{"compound": "Mo", "space_group": "Im3̄m", "system": "kink in the [1̄11]-oriented step on the (211) surface, unreconstructed, obtained from the kinked (15 5 8) and (15 7 10) surfaces (d_kink = 8.1 Å, L_terrace = 10.6, 11.6 Å), two-kink average", "method": "LDA on rescaled PBEsol geometries", "remark": "the same calculation in r2SCAN+rVV10 missed its lab check; not converged with the slab's thickness or the k-mesh", "kink formation energy [meV]": 283, "mean distance between thermal kinks (estimated at 25 °C for independent kinks) [nm]": 8100, "mean distance between thermal kinks (estimated at 200 °C for independent kinks) [nm]": 140, "mean distance between thermal kinks (estimated at 400 °C for independent kinks) [nm]": 18}
{"compound": "Al", "space_group": "Fm-3m", "system": "kink in the step along [011] on the (100) surface, unreconstructed, from the vicinal (29 -5 3) surface with kinks 11.4 Å apart and terraces 10.3 Å wide", "method": "RPBE on rescaled PBEsol geometries", "remark": "the same calculation in r2SCAN+rVV10 missed its lab check; not converged with the slab's thickness or the k-mesh", "kink formation energy [meV]": 121, "mean distance between thermal kinks (estimated at 25 °C for independent kinks) [nm]": 16, "mean distance between thermal kinks (estimated at 200 °C for independent kinks) [nm]": 3.0, "mean distance between thermal kinks (estimated at 400 °C for independent kinks) [nm]": 1.4}